{"formula": "gaseous WCl5(OH2)", "xc": "ωB97M-V//PBE0-D3(BJ)", "ground-state spin multiplicity (2S+1)": 2}
{"formula": "gaseous RuO2I⁻", "case": "anion of: iododioxoruthenium", "xc": "ωB97M-V//ωB97X-D3(BJ)", "multiplicity of the electronic ground state": 1}
{"formula": "gaseous NiOI", "case": "name: iodooxonickel", "xc": "ωB97M-V//ωB97X-D3(BJ)", "multiplicity of the electronic ground state": 4}
{"formula": "gaseous RhHBr2", "xc": "ωB97M-V//PBE0-D3(BJ)", "remark": "a ground state's spin is unsure", "ground-state spin multiplicity (2S+1)": 1}
{"formula": "gaseous PHCl⁻", "case": "anion of: chlorohydridophosphorus", "xc": "ωB97M-V//ωB97X-D3(BJ)", "multiplicity of the electronic ground state": 1}
{"formula": "gaseous Pd(nacnac)2", "case": "nacnac: N,N'-dimethyl-2,4-pentanediiminato", "xc": "ωB97M-V//PBE0-D3(BJ)", "ground-state spin multiplicity (2S+1)": 1}
{"formula": "gaseous RuI(CO)4⁻", "case": "anion of: tetracarbonyliodoruthenium", "xc": "ωB97M-V//ωB97X-D3(BJ)", "multiplicity of the electronic ground state": 1}
{"formula": "gaseous TiBr3", "xc": "ωB97M-V//PBE0-D3(BJ)", "ground-state spin multiplicity (2S+1)": 2}
{"formula": "gaseous ReF5", "case": "name: rhenium pentafluoride", "xc": "ωB97M-V//ωB97X-D3(BJ)", "multiplicity of the electronic ground state": 3}
{"formula": "gaseous SeBr3⁻", "case": "anion of: selenium tribromide", "xc": "ωB97M-V//ωB97X-D3(BJ)", "multiplicity of the electronic ground state": 1}
{"formula": "gaseous SnBr2", "xc": "ωB97M-V//PBE0-D3(BJ)", "ground-state spin multiplicity (2S+1)": 1}
{"formula": "gaseous MnCp(CO)2(PEt3)", "xc": "ωB97M-V//PBE0-D3(BJ)", "ground-state spin multiplicity (2S+1)": 1}
{"formula": "gaseous AsMe", "xc": "ωB97M-V//PBE0-D3(BJ)", "ground-state spin multiplicity (2S+1)": 3}
{"formula": "gaseous AsCl⁻", "case": "anion of: arsenic monochloride", "xc": "ωB97M-V//ωB97X-D3(BJ)", "multiplicity of the electronic ground state": 2}
{"formula": "gaseous MnBr3⁻", "case": "anion of: manganese tribromide", "xc": "ωB97M-V//ωB97X-D3(BJ)", "multiplicity of the electronic ground state": 6}
{"formula": "gaseous RhMeF2⁺", "case": "cation of: difluoro(methyl)rhodium", "xc": "ωB97M-V//ωB97X-D3(BJ)", "multiplicity of the electronic ground state": 4}
{"formula": "gaseous AlCl(NEtMe)⁺", "case": "rearranged, cation of: chloro(ethylmethylamido)aluminium", "xc": "ωB97M-V//ωB97X-D3(BJ)", "multiplicity of the electronic ground state": 1}
{"formula": "gaseous WI3⁻", "case": "anion of: tungsten triiodide", "xc": "ωB97M-V//ωB97X-D3(BJ)", "multiplicity of the electronic ground state": 5}
{"formula": "gaseous RuCl⁻", "case": "anion of: ruthenium monochloride", "xc": "ωB97M-V//ωB97X-D3(BJ)", "multiplicity of the electronic ground state": 5}
{"formula": "gaseous Ga(guan)", "case": "guan: N,N'-diisopropyl-2-dimethylamidoguanidinato", "xc": "ωB97M-V//PBE0-D3(BJ)", "ground-state spin multiplicity (2S+1)": 1}
{"formula": "gaseous TiOCl⁺", "case": "cation of: chlorooxotitanium", "xc": "ωB97M-V//ωB97X-D3(BJ)", "multiplicity of the electronic ground state": 1}
{"formula": "gaseous Cr(PF3)3⁻", "case": "anion of: tris(trifluorophosphine)chromium", "xc": "ωB97M-V//ωB97X-D3(BJ)", "remark": "a ground state's spin is unsure", "multiplicity of the electronic ground state": 6}
{"formula": "gaseous MoO(SiH3)Cl2", "xc": "ωB97M-V//ωB97X-D3(BJ)", "ground-state spin multiplicity (2S+1)": 2}
{"formula": "gaseous RhMeF⁻", "case": "anion of: fluoro(methyl)rhodium", "xc": "ωB97M-V//ωB97X-D3(BJ)", "multiplicity of the electronic ground state": 3}